Relaxed structures from a DFT study of WCl5 adsorbed on hydroxylated β-Ga2O3(010), with 5.8 terminal OH and 5.8 bridging OH per nm²

They can include metastable forms and reference structures, such as a clean host or a free molecule. Learned potentials proposed many of the starting structures, and made any amorphous part.

A slab (Cl5Ga48H32O88W, net moment 1 μB), relaxed in r2SCAN+rVV10 with the first 64 atoms held:
174
Lattice="11.595 0 0 -2.9132 11.8541 0 0 0 33" pbc="T T F"
H 0.086 2.013 5
H 5.877 2.017 5.003
H 3.481 5.823 5.08
H 9.279 5.826 5.08
H 0.776 6.104 5.14
H 6.575 6.106 5.142
H 3.143 9.469 5.338
H 8.938 9.467 5.337
O 2.661 6.245 5.365
O 8.458 6.245 5.366
O -0.102 5.953 5.536
O 5.697 5.956 5.538
O 2.764 10.25 5.752
O 8.56 10.249 5.751
O -0.211 1.915 5.909
O 5.583 1.913 5.912
H -0.789 7.461 6.334
H 5.008 7.463 6.335
H 4.661 0.448 6.402
H 10.461 0.448 6.402
H -1.98 11.414 6.382
H 3.818 11.414 6.382
H 4.384 3.201 6.571
H 10.173 3.206 6.567
Ga 0.117 4.928 7.009
Ga 5.914 4.929 7.009
Ga 2.827 6.977 6.999
Ga 8.624 6.977 7
O 1.466 0.061 7.066
O 7.263 0.061 7.067
O -1.32 7.886 7.054
O 4.476 7.888 7.054
O 1.3 11.826 7.138
O 7.098 11.827 7.137
O 1.547 3.789 7.156
O 7.344 3.789 7.156
O 4.306 3.982 7.152
O 10.102 3.982 7.155
O 1.374 8.075 7.207
O 7.172 8.075 7.207
Ga 1.709 9.922 7.244
Ga 7.506 9.922 7.244
Ga 1.116 1.959 7.26
Ga 6.912 1.959 7.261
Ga 2.921 4.041 8.534
Ga 8.717 4.042 8.535
Ga 4.236 1.048 8.644
Ga 10.034 1.049 8.644
O 2.686 2.036 8.598
O 8.483 2.036 8.598
O 0.06 5.902 8.586
O 5.857 5.903 8.587
O 2.857 5.961 8.554
O 8.654 5.961 8.554
Ga -0.029 7.827 8.558
Ga 5.768 7.827 8.558
O 0.17 9.835 8.603
O 5.967 9.835 8.604
Ga -1.381 10.825 8.586
Ga 4.416 10.825 8.587
O 2.834 9.941 8.747
O 8.632 9.941 8.747
O 0.025 1.931 8.768
O 5.823 1.93 8.769
O -1.289 7.873 10.046
O 4.51 7.879 10.042
O 1.533 3.857 10.134
O 7.345 3.855 10.135
O 4.145 3.977 10.053
O 9.943 3.994 10.072
Ga 5.762 4.835 10.074
Ga -0.04 4.858 10.094
Ga 2.902 7.008 10.063
Ga 8.695 6.997 10.069
O 1.329 8.009 10.137
O 7.127 8.002 10.129
O 4.401 11.818 10.149
O 10.081 0.045 10.187
O 4.267 0.055 10.188
Ga 1.315 1.881 10.222
Ga 7.133 1.878 10.215
Ga 1.543 9.997 10.204
Ga 7.346 9.986 10.207
O -1.409 11.824 10.152
O 8.578 2.06 11.645
Ga 2.966 4.055 11.565
Ga 8.782 4.051 11.604
O 0.031 5.895 11.623
O 5.837 5.877 11.59
O 2.804 5.963 11.575
O 8.623 5.977 11.598
Ga -0.117 7.818 11.56
Ga 5.686 7.797 11.564
O 0.099 9.803 11.628
O 5.9 9.79 11.629
Ga 4.348 1.095 11.717
Ga 10.144 1.054 11.736
O 5.971 1.931 11.732
O 2.756 2.076 11.658
O 2.712 9.948 11.727
O 8.52 9.904 11.726
Ga -1.478 10.802 11.691
Ga 4.335 10.799 11.691
O 0.148 1.953 11.754
O 4.237 4.016 13.029
O 4.387 7.849 13.004
O 9.996 4.058 13.121
Ga 5.845 4.862 13.119
Ga 2.819 6.95 13.117
Ga 8.613 7.007 13.116
O -1.379 7.869 13.066
O 7.032 7.936 13.141
O 1.28 7.963 13.143
O 10.11 0.007 13.243
O 4.277 0.088 13.245
Ga 1.402 1.904 13.242
Ga 7.232 1.858 13.229
O 1.59 3.928 13.195
O 7.396 3.875 13.171
Ga 0.011 4.88 13.162
Ga 7.241 9.939 13.213
Ga 1.481 10.028 13.207
O -1.441 11.831 13.231
O 4.389 11.803 13.234
Ga 3.141 4.013 14.547
Ga 5.471 7.849 14.535
Ga -0.141 7.893 14.471
O 0.069 9.752 14.503
O 5.856 1.961 14.624
O 8.654 2.091 14.554
O 2.745 2.153 14.637
Ga 8.805 3.973 14.626
O 5.886 5.948 14.631
O 8.669 5.938 14.626
O 5.843 9.681 14.566
O 0.048 1.986 14.693
O 2.784 5.927 14.665
O 0.021 6.004 14.677
O 8.574 9.78 14.68
O 2.745 9.943 14.733
Ga -1.429 10.781 14.746
Ga 10.054 0.975 14.838
Ga 4.223 1.078 14.825
Ga 4.416 10.811 14.805
H 6.124 2.477 15.403
H 5.427 5.469 15.366
H -0.5 5.565 15.381
H 8.246 6.27 15.433
H 3.309 6.424 15.359
H 8.041 10.191 15.411
H 2.215 10.386 15.443
H 0.518 2.046 15.536
O 4.367 4.088 15.927
O 4.396 7.53 16.004
O 10.12 4.279 16.075
O 7.434 11.649 16.178
O 4.426 0.003 16.26
O -0.405 8.067 16.423
O -1.244 11.351 16.449
O 4.666 11.556 16.416
H 4.083 8.3 16.487
Cl 7.424 3.86 16.681
H -0.482 9 16.685
H 6.609 11.565 16.686
H 0.646 11.713 16.677
H 6.805 0.159 16.763
H 4.043 4.228 16.822
H -2.099 11.593 16.835
H -1.117 7.552 16.913
Cl 8.926 6.69 17.632
W 9.707 4.342 17.825
Cl 10.332 2.142 18.172
Cl 0.097 5.114 18.65
Cl 8.398 4.275 19.712

A slab (Cl5Ga48H32O88W, net moment 1 μB), relaxed in r2SCAN+rVV10 with the first 64 atoms held:
174
Lattice="11.595 0 0 -2.9132 11.8541 0 0 0 33" pbc="T T F"
H 0.086 2.013 5
H 5.877 2.017 5.003
H 3.481 5.823 5.08
H 9.279 5.826 5.08
H 0.776 6.104 5.14
H 6.575 6.106 5.142
H 3.143 9.469 5.338
H 8.938 9.467 5.337
O 2.661 6.245 5.365
O 8.458 6.245 5.366
O -0.102 5.953 5.536
O 5.697 5.956 5.538
O 2.764 10.25 5.752
O 8.56 10.249 5.751
O -0.211 1.915 5.909
O 5.583 1.913 5.912
H -0.789 7.461 6.334
H 5.008 7.463 6.335
H 4.661 0.448 6.402
H 10.461 0.448 6.402
H -1.98 11.414 6.382
H 3.818 11.414 6.382
H 4.384 3.201 6.571
H 10.173 3.206 6.567
Ga 0.117 4.928 7.009
Ga 5.914 4.929 7.009
Ga 2.827 6.977 6.999
Ga 8.624 6.977 7
O 1.466 0.061 7.066
O 7.263 0.061 7.067
O -1.32 7.886 7.054
O 4.476 7.888 7.054
O 1.3 11.826 7.138
O 7.098 11.827 7.137
O 1.547 3.789 7.156
O 7.344 3.789 7.156
O 4.306 3.982 7.152
O 10.102 3.982 7.155
O 1.374 8.075 7.207
O 7.172 8.075 7.207
Ga 1.709 9.922 7.244
Ga 7.506 9.922 7.244
Ga 1.116 1.959 7.26
Ga 6.912 1.959 7.261
Ga 2.921 4.041 8.534
Ga 8.717 4.042 8.535
Ga 4.236 1.048 8.644
Ga 10.034 1.049 8.644
O 2.686 2.036 8.598
O 8.483 2.036 8.598
O 0.06 5.902 8.586
O 5.857 5.903 8.587
O 2.857 5.961 8.554
O 8.654 5.961 8.554
Ga -0.029 7.827 8.558
Ga 5.768 7.827 8.558
O 0.17 9.835 8.603
O 5.967 9.835 8.604
Ga -1.381 10.825 8.586
Ga 4.416 10.825 8.587
O 2.834 9.941 8.747
O 8.632 9.941 8.747
O 0.025 1.931 8.768
O 5.823 1.93 8.769
O 9.951 3.979 10.046
O -1.288 7.9 10.037
O 4.51 7.879 10.045
O 1.531 3.847 10.141
O 7.344 3.844 10.124
O 4.145 3.981 10.052
Ga -0.038 4.848 10.079
Ga 5.762 4.836 10.074
Ga 2.903 7.002 10.072
Ga 8.701 7.022 10.052
O 1.336 8.022 10.141
O 7.129 8.017 10.133
O 4.396 11.818 10.146
O 4.276 0.049 10.188
O 10.067 0.054 10.209
Ga 1.316 1.87 10.227
Ga 7.132 1.871 10.212
Ga 1.549 9.996 10.21
Ga 7.34 9.999 10.214
O -1.397 11.816 10.152
Ga 2.973 4.042 11.572
Ga 8.784 4.049 11.556
O 0.061 5.927 11.574
O 5.841 5.882 11.585
O 2.806 5.962 11.589
O 8.633 5.968 11.554
Ga -0.114 7.837 11.557
Ga 5.688 7.8 11.57
Ga 4.345 1.086 11.713
O 0.155 1.889 11.748
O 5.968 1.935 11.732
O 8.59 2.047 11.669
O 2.761 2.064 11.655
O 0.098 9.815 11.664
O 5.897 9.789 11.652
O 2.711 9.949 11.742
O 8.5 9.959 11.743
Ga -1.479 10.819 11.705
Ga 4.332 10.8 11.684
Ga 10.145 1.013 11.806
O 4.254 3.996 13.02
O 10.088 4.074 12.995
O 4.398 7.832 13.013
O -1.397 7.858 13.019
O 7.446 3.933 13.116
Ga 0.085 4.937 13.111
Ga 5.856 4.853 13.108
Ga 8.618 6.947 13.092
Ga 2.806 6.967 13.127
O 7.061 7.911 13.143
Ga 7.247 1.912 13.214
O 1.607 3.916 13.183
O 1.261 7.979 13.174
Ga 1.481 9.994 13.236
O 4.39 11.827 13.212
O 4.275 0.063 13.255
Ga 1.352 1.905 13.276
Ga 7.266 9.913 13.255
O -1.424 11.829 13.257
O 7.15 11.844 13.37
Ga 9.02 4.031 14.512
Ga 5.474 7.784 14.55
Ga -0.277 7.889 14.514
O -0.095 1.975 14.571
O 5.861 2.015 14.59
O 2.744 2.163 14.626
O 8.574 2.243 14.62
Ga 3.169 4.014 14.553
O 5.871 5.897 14.642
O 5.896 9.599 14.598
O 0.141 9.732 14.649
Ga 4.234 1.138 14.746
O 2.808 5.913 14.654
O 8.624 5.912 14.653
O 0.07 6.001 14.651
O 8.653 9.853 14.658
O 2.87 9.961 14.68
Ga 4.53 10.797 14.747
Ga -1.341 10.809 14.78
Ga 9.875 0.971 14.96
H -0.059 2.707 15.209
H 8.748 9.063 15.224
H 5.401 5.428 15.38
H -0.395 5.492 15.366
H 3.317 6.399 15.37
H 9.107 6.404 15.359
H 6.178 2.31 15.464
H 2.464 9.901 15.56
O 8.354 0.003 15.927
O 4.375 4.125 15.939
O 10.31 4.142 15.888
O -1.567 7.823 15.893
O 4.383 7.494 16.008
O 4.439 0.217 16.322
O -1.483 11.781 16.303
H 7.822 0.645 16.443
H 0.162 0.327 16.586
H 4.133 8.238 16.565
O 10.722 0.623 16.66
H 4.146 3.749 16.798
H 10.022 3.973 16.789
H -1.256 8.002 16.786
H -0.963 11.461 17.061
H 7.3 11.819 17.149
Cl 6.571 1.863 17.639
Cl 3.421 10.225 17.72
W 4.793 0.223 18.094
Cl 3.308 1.996 18.454
Cl 0.203 10.489 18.586
Cl 5.512 0.275 20.276

A slab (Cl5Ga48H32O88W, net moment 1 μB), relaxed in r2SCAN+rVV10 with the first 64 atoms held:
174
Lattice="11.595 0 0 -2.9132 11.8541 0 0 0 33" pbc="T T F"
H 0.086 2.013 5
H 5.877 2.017 5.003
H 3.481 5.823 5.08
H 9.279 5.826 5.08
H 0.776 6.104 5.14
H 6.575 6.106 5.142
H 3.143 9.469 5.338
H 8.938 9.467 5.337
O 2.661 6.245 5.365
O 8.458 6.245 5.366
O -0.102 5.953 5.536
O 5.697 5.956 5.538
O 2.764 10.25 5.752
O 8.56 10.249 5.751
O -0.211 1.915 5.909
O 5.583 1.913 5.912
H -0.789 7.461 6.334
H 5.008 7.463 6.335
H 4.661 0.448 6.402
H 10.461 0.448 6.402
H -1.98 11.414 6.382
H 3.818 11.414 6.382
H 4.384 3.201 6.571
H 10.173 3.206 6.567
Ga 0.117 4.928 7.009
Ga 5.914 4.929 7.009
Ga 2.827 6.977 6.999
Ga 8.624 6.977 7
O 1.466 0.061 7.066
O 7.263 0.061 7.067
O -1.32 7.886 7.054
O 4.476 7.888 7.054
O 1.3 11.826 7.138
O 7.098 11.827 7.137
O 1.547 3.789 7.156
O 7.344 3.789 7.156
O 4.306 3.982 7.152
O 10.102 3.982 7.155
O 1.374 8.075 7.207
O 7.172 8.075 7.207
Ga 1.709 9.922 7.244
Ga 7.506 9.922 7.244
Ga 1.116 1.959 7.26
Ga 6.912 1.959 7.261
Ga 2.921 4.041 8.534
Ga 8.717 4.042 8.535
Ga 4.236 1.048 8.644
Ga 10.034 1.049 8.644
O 2.686 2.036 8.598
O 8.483 2.036 8.598
O 0.06 5.902 8.586
O 5.857 5.903 8.587
O 2.857 5.961 8.554
O 8.654 5.961 8.554
Ga -0.029 7.827 8.558
Ga 5.768 7.827 8.558
O 0.17 9.835 8.603
O 5.967 9.835 8.604
Ga -1.381 10.825 8.586
Ga 4.416 10.825 8.587
O 2.834 9.941 8.747
O 8.632 9.941 8.747
O 0.025 1.931 8.768
O 5.823 1.93 8.769
O -1.283 7.883 10.04
O 4.509 7.891 10.037
O 1.527 3.841 10.145
O 7.345 3.85 10.127
O 4.143 3.977 10.052
O 9.95 3.983 10.064
Ga 5.761 4.828 10.064
Ga -0.038 4.853 10.09
Ga 2.91 7.005 10.064
Ga 8.701 7.015 10.055
O 1.34 8.009 10.133
O 7.133 8.022 10.13
O 4.396 11.832 10.138
O 4.279 0.05 10.19
O 10.066 0.062 10.215
Ga 1.303 1.864 10.228
Ga 7.129 1.885 10.213
Ga 1.549 9.994 10.215
Ga 7.344 10.006 10.213
O -1.402 11.813 10.155
Ga 2.963 4.035 11.565
Ga 8.791 4.048 11.589
O 0.043 5.897 11.61
O 2.791 5.949 11.57
O 5.825 5.902 11.556
O 8.617 5.962 11.558
Ga -0.094 7.819 11.555
Ga 5.694 7.824 11.554
O 0.115 9.795 11.634
O 5.896 9.808 11.646
Ga 4.345 1.075 11.726
O 5.951 1.959 11.726
O 2.756 2.06 11.653
O 8.576 2.066 11.669
O 2.733 9.937 11.739
O 8.502 9.959 11.743
Ga -1.458 10.785 11.696
Ga 4.332 10.817 11.671
Ga 10.126 1.02 11.814
O 0.141 1.898 11.765
O 4.209 4.047 13.038
O 4.386 7.825 12.991
O -1.386 7.854 12.996
O 7.387 3.949 13.138
O 10.011 4.087 13.11
Ga 5.815 4.898 13.076
Ga 2.803 6.948 13.1
Ga 8.618 6.962 13.082
O 7.064 7.932 13.122
O 4.32 0.029 13.24
O 7.285 0.008 13.198
Ga 1.391 1.85 13.242
Ga 7.204 1.939 13.223
O 1.562 3.892 13.224
Ga 0.019 4.907 13.166
O 1.3 8.001 13.154
O -1.393 11.793 13.234
Ga 7.287 9.934 13.259
Ga 1.518 9.976 13.251
O 10.046 0.008 13.383
Ga 5.466 7.797 14.516
Ga -0.303 7.923 14.505
O 2.802 2.095 14.558
O 8.595 2.224 14.558
Ga 3.088 3.968 14.565
Ga 8.822 4.087 14.609
O 5.887 5.947 14.611
O 5.879 9.597 14.56
O 0.133 9.733 14.598
O 0.023 1.781 14.669
O 5.845 2.007 14.662
O 2.756 5.919 14.684
O 0.148 6.049 14.664
O 8.681 5.988 14.658
O 8.634 9.927 14.697
Ga 4.543 10.817 14.697
Ga 4.253 1.02 14.807
Ga -1.332 10.844 14.818
O 2.874 10.028 14.85
Ga 9.891 1.022 14.981
H 1.071 5.952 14.995
H 5.624 2.857 15.109
H 5.448 5.43 15.334
H 3.333 6.449 15.349
H 9.191 6.543 15.321
H 8.71 9.157 15.293
H 0.388 2.241 15.443
H 2.33 10.562 15.515
O 4.499 4.042 15.807
O -1.63 7.875 15.84
O 4.299 7.514 15.947
O 5.554 11.773 15.924
O 7.42 3.989 16.144
O 10.162 4.161 16.103
H 3.804 8.298 16.206
H 7.339 3.032 16.264
O 1.648 11.839 16.259
O -1.061 11.58 16.431
H 8.046 0.525 16.543
H 1.188 0.348 16.747
H 4.237 3.993 16.732
H -1.31 7.682 16.73
H 0.781 11.641 16.661
Cl 1.503 3.656 16.794
H 7.762 4.321 17.008
Cl 10.37 1.519 17.342
W -0.717 4.052 17.707
Cl -0.086 6.232 18.125
Cl 8.801 4.415 18.785
Cl 0.103 3.183 19.695

A slab (Cl5Ga48H32O88W, net moment 1 μB), relaxed in r2SCAN+rVV10 with the first 64 atoms held:
174
Lattice="11.595 0 0 -2.9132 11.8541 0 0 0 33" pbc="T T F"
H 0.086 2.013 5
H 5.877 2.017 5.003
H 3.481 5.823 5.08
H 9.279 5.826 5.08
H 0.776 6.104 5.14
H 6.575 6.106 5.142
H 3.143 9.469 5.338
H 8.938 9.467 5.337
O 2.661 6.245 5.365
O 8.458 6.245 5.366
O -0.102 5.953 5.536
O 5.697 5.956 5.538
O 2.764 10.25 5.752
O 8.56 10.249 5.751
O -0.211 1.915 5.909
O 5.583 1.913 5.912
H -0.789 7.461 6.334
H 5.008 7.463 6.335
H 4.661 0.448 6.402
H 10.461 0.448 6.402
H -1.98 11.414 6.382
H 3.818 11.414 6.382
H 4.384 3.201 6.571
H 10.173 3.206 6.567
Ga 0.117 4.928 7.009
Ga 5.914 4.929 7.009
Ga 2.827 6.977 6.999
Ga 8.624 6.977 7
O 1.466 0.061 7.066
O 7.263 0.061 7.067
O -1.32 7.886 7.054
O 4.476 7.888 7.054
O 1.3 11.826 7.138
O 7.098 11.827 7.137
O 1.547 3.789 7.156
O 7.344 3.789 7.156
O 4.306 3.982 7.152
O 10.102 3.982 7.155
O 1.374 8.075 7.207
O 7.172 8.075 7.207
Ga 1.709 9.922 7.244
Ga 7.506 9.922 7.244
Ga 1.116 1.959 7.26
Ga 6.912 1.959 7.261
Ga 2.921 4.041 8.534
Ga 8.717 4.042 8.535
Ga 4.236 1.048 8.644
Ga 10.034 1.049 8.644
O 2.686 2.036 8.598
O 8.483 2.036 8.598
O 0.06 5.902 8.586
O 5.857 5.903 8.587
O 2.857 5.961 8.554
O 8.654 5.961 8.554
Ga -0.029 7.827 8.558
Ga 5.768 7.827 8.558
O 0.17 9.835 8.603
O 5.967 9.835 8.604
Ga -1.381 10.825 8.586
Ga 4.416 10.825 8.587
O 2.834 9.941 8.747
O 8.632 9.941 8.747
O 0.025 1.931 8.768
O 5.823 1.93 8.769
O -1.286 7.877 10.043
O 4.508 7.872 10.047
O 1.548 3.855 10.133
O 7.329 3.858 10.136
O 4.145 3.994 10.071
O 9.941 3.98 10.055
Ga -0.035 4.834 10.074
Ga 5.754 4.859 10.095
Ga 2.898 6.994 10.072
Ga 8.701 7.009 10.062
O 1.33 8.001 10.129
O 7.128 8.009 10.134
O -1.394 11.82 10.147
O 4.286 0.043 10.188
O 10.062 0.057 10.189
Ga 1.336 1.879 10.214
Ga 7.111 1.881 10.223
Ga 1.552 9.985 10.209
Ga 7.34 9.999 10.203
O 4.388 11.826 10.152
O 2.78 2.056 11.64
Ga 2.983 4.049 11.604
Ga 8.76 4.058 11.564
O 0.041 5.875 11.591
O 5.827 5.893 11.624
O 2.826 5.976 11.602
O 8.595 5.965 11.576
Ga -0.105 7.794 11.563
Ga 5.685 7.816 11.556
O 0.105 9.785 11.631
O 5.895 9.802 11.624
Ga 4.347 1.053 11.738
Ga 10.144 1.099 11.715
O 0.172 1.936 11.731
O 8.555 2.083 11.662
O 2.727 9.896 11.727
O 8.514 9.955 11.721
Ga -1.456 10.799 11.688
Ga 4.32 10.801 11.69
O 5.946 1.954 11.753
O 10.027 4.044 13.034
O -1.404 7.838 13.006
O 4.199 4.044 13.113
Ga 0.057 4.863 13.122
Ga 2.818 6.991 13.131
Ga 8.618 6.959 13.109
O 4.431 7.84 13.076
O 1.241 7.931 13.144
O 7.101 7.999 13.127
O 4.313 -0.001 13.241
O 10.081 0.092 13.244
Ga 1.436 1.857 13.227
Ga 7.196 1.901 13.245
O 1.602 3.875 13.167
O 7.382 3.932 13.218
Ga 5.79 4.881 13.174
Ga 1.451 9.933 13.217
Ga 7.285 10.038 13.203
O -1.409 11.798 13.233
O 4.358 11.833 13.224
O 2.85 2.079 14.542
Ga 8.943 3.994 14.547
Ga -0.318 7.84 14.537
Ga 5.672 7.915 14.456
O 5.859 9.77 14.497
O 0.058 1.977 14.623
O 8.552 2.144 14.632
Ga 3.018 3.963 14.636
O 0.076 5.947 14.632
O 2.887 5.911 14.62
O 0.047 9.67 14.572
O 5.848 1.965 14.689
O 8.523 5.949 14.7
O 5.902 6.022 14.675
O 2.785 9.782 14.686
O 8.543 9.946 14.739
Ga 4.251 0.97 14.837
Ga 10.031 1.075 14.828
Ga -1.376 10.809 14.806
Ga 4.366 10.802 14.753
H 6.807 5.91 15.039
H 0.359 2.46 15.413
H -0.362 5.466 15.378
H 9.103 6.46 15.366
H 2.248 10.188 15.418
H 8.014 10.4 15.445
H 6.303 2.048 15.538
H 2.746 6.292 15.509
O 10.14 4.116 15.937
O -1.454 7.514 15.972
O 4.328 4.139 16.062
O 1.632 11.644 16.175
O 7.32 11.852 16.261
O 5.58 8.023 16.424
H -1.803 8.282 16.433
O 4.555 11.428 16.432
O -1.131 11.564 16.411
Cl 1.629 3.845 16.697
H 5.481 8.941 16.723
H 0.814 11.568 16.696
H 6.452 11.722 16.681
H 1.008 0.165 16.76
H 9.806 4.215 16.833
H 3.699 11.651 16.825
H 4.888 7.47 16.901
Cl 3.266 6.663 17.549
W 3.983 4.279 17.797
Cl 4.551 2.082 18.243
Cl 6.014 5.029 18.548
Cl 2.691 4.341 19.706

A slab (Cl5Ga48H32O88W, net moment 1 μB), relaxed in r2SCAN+rVV10 with the first 64 atoms held:
174
Lattice="11.595 0 0 -2.9132 11.8541 0 0 0 33" pbc="T T F"
H 0.086 2.013 5
H 5.877 2.017 5.003
H 3.481 5.823 5.08
H 9.279 5.826 5.08
H 0.776 6.104 5.14
H 6.575 6.106 5.142
H 3.143 9.469 5.338
H 8.938 9.467 5.337
O 2.661 6.245 5.365
O 8.458 6.245 5.366
O -0.102 5.953 5.536
O 5.697 5.956 5.538
O 2.764 10.25 5.752
O 8.56 10.249 5.751
O -0.211 1.915 5.909
O 5.583 1.913 5.912
H -0.789 7.461 6.334
H 5.008 7.463 6.335
H 4.661 0.448 6.402
H 10.461 0.448 6.402
H -1.98 11.414 6.382
H 3.818 11.414 6.382
H 4.384 3.201 6.571
H 10.173 3.206 6.567
Ga 0.117 4.928 7.009
Ga 5.914 4.929 7.009
Ga 2.827 6.977 6.999
Ga 8.624 6.977 7
O 1.466 0.061 7.066
O 7.263 0.061 7.067
O -1.32 7.886 7.054
O 4.476 7.888 7.054
O 1.3 11.826 7.138
O 7.098 11.827 7.137
O 1.547 3.789 7.156
O 7.344 3.789 7.156
O 4.306 3.982 7.152
O 10.102 3.982 7.155
O 1.374 8.075 7.207
O 7.172 8.075 7.207
Ga 1.709 9.922 7.244
Ga 7.506 9.922 7.244
Ga 1.116 1.959 7.26
Ga 6.912 1.959 7.261
Ga 2.921 4.041 8.534
Ga 8.717 4.042 8.535
Ga 4.236 1.048 8.644
Ga 10.034 1.049 8.644
O 2.686 2.036 8.598
O 8.483 2.036 8.598
O 0.06 5.902 8.586
O 5.857 5.903 8.587
O 2.857 5.961 8.554
O 8.654 5.961 8.554
Ga -0.029 7.827 8.558
Ga 5.768 7.827 8.558
O 0.17 9.835 8.603
O 5.967 9.835 8.604
Ga -1.381 10.825 8.586
Ga 4.416 10.825 8.587
O 2.834 9.941 8.747
O 8.632 9.941 8.747
O 0.025 1.931 8.768
O 5.823 1.93 8.769
O 4.512 7.89 10.043
O 1.538 3.856 10.131
O 7.341 3.856 10.139
O 4.145 3.985 10.053
O 9.939 3.992 10.079
Ga 5.764 4.84 10.075
Ga -0.041 4.852 10.09
Ga 2.905 7.015 10.057
Ga 8.7 6.992 10.082
O -1.284 7.866 10.052
O 1.33 8.007 10.13
O 7.13 8.005 10.14
O -1.406 11.817 10.149
O 4.402 11.823 10.149
O 4.272 0.048 10.186
O 10.074 0.043 10.184
Ga 1.326 1.874 10.207
Ga 7.133 1.885 10.213
Ga 1.541 9.988 10.205
Ga 7.348 9.986 10.207
O 2.774 2.064 11.643
O 8.579 2.064 11.649
Ga 2.962 4.067 11.56
Ga 8.792 4.054 11.625
O 0.023 5.873 11.62
O 5.833 5.895 11.587
O 2.816 5.984 11.579
O 8.605 5.971 11.614
Ga -0.111 7.798 11.58
Ga 5.687 7.811 11.568
O 0.098 9.797 11.626
Ga 4.357 1.068 11.724
Ga 10.148 1.058 11.725
O 0.161 1.938 11.729
O 5.972 1.927 11.735
O 5.9 9.8 11.651
O 2.711 9.946 11.729
O 8.508 9.918 11.729
Ga -1.477 10.786 11.687
Ga 4.326 10.799 11.683
O 4.239 4.024 13.016
O -1.403 7.857 13.034
O 4.398 7.89 13.019
Ga 5.846 4.863 13.102
Ga 2.81 7.019 13.091
O 1.256 7.99 13.124
O 10.085 0.028 13.246
Ga 1.443 1.858 13.188
Ga 7.237 1.888 13.224
O 1.613 3.929 13.176
O 7.412 3.908 13.176
O 10.009 4.023 13.154
Ga 0.01 4.868 13.172
Ga 8.603 6.969 13.158
O 7.04 7.959 13.184
Ga 1.436 9.974 13.204
Ga 7.259 9.967 13.226
O -1.397 11.787 13.224
O 4.379 11.813 13.236
O 4.302 0.047 13.256
Ga 3.126 3.99 14.51
Ga 5.506 7.858 14.541
O 0.13 1.956 14.606
O 5.846 1.992 14.603
O 2.774 2.131 14.581
O 8.619 2.095 14.566
O 5.844 5.958 14.591
Ga -0.329 7.882 14.557
O 0.085 9.717 14.593
O 5.856 9.718 14.643
Ga 8.812 3.998 14.692
O 8.73 5.932 14.687
O 0.186 6.001 14.655
O 2.763 5.974 14.661
O 2.774 9.886 14.723
O 8.577 9.871 14.682
Ga 4.235 1.079 14.8
Ga 10.095 1.054 14.802
Ga -1.388 10.798 14.806
Ga 4.406 10.796 14.754
H 1.141 5.963 14.904
H 3.329 6.449 15.347
H 0.645 1.868 15.423
H 6.091 2.565 15.357
H 5.452 5.507 15.371
H 9.192 6.476 15.396
H 2.206 10.232 15.441
H 8.061 10.09 15.481
O 4.24 4.107 15.952
O 4.413 7.518 15.997
O -1.474 7.732 15.998
O 7.405 11.829 16.238
O 4.513 0.06 16.284
O -1.229 11.763 16.32
O 4.176 11.661 16.423
Cl 10.412 3.779 16.477
Cl 7.17 4.03 16.521
H 6.119 0.002 16.595
H 4.153 8.253 16.557
H 7.671 0.559 16.8
H 3.873 4.137 16.839
H -1.117 7.306 16.786
H -2.083 11.796 16.773
H 0.768 11.782 16.769
H 9.881 0.354 17.014
O 8.506 1.637 17.523
W 8.741 3.172 18.321
Cl 8.951 5.505 18.743
Cl 10.457 2.591 19.721
Cl 7.08 2.958 19.878
